Calculated properties

- SrLaGd2Cu2TaO10 [P-1]: r²SCAN+U density 7.69 g/cm³, energy above competing phases 19 meV/atom